Formula	Space group	System	Functional	Remark	Result
Sc3Se2S	Immm	(001)-oriented surface, 11.4 Å film	DFT-HSE06	doubtful: it includes the strain energy of another functional's geometry	surface energy σ 0.7 J/m²
LaIrIn4	Pmma	neutral missing Ir atom (VIr), 24-atom cell	r2SCAN+SOC	doubtful: the average over energy may be far from the value at the Fermi level itself, and can even change the other way	N(E) within ~0.4 eV of EF 0.387 states/eV per atom
Fe3Pt4Ni	Pmma	Mn dopant on a Fe site (MnFe) (site 2 of 3), 1 in 12	DFT-PBEsol	-	ΔE_sub 0.0 eV
SrNi4Sn2	I4/mcm	(101)-oriented surface, 8.2 Å film	DFT-r2SCAN	-	surface energy σ 1.2 J/m²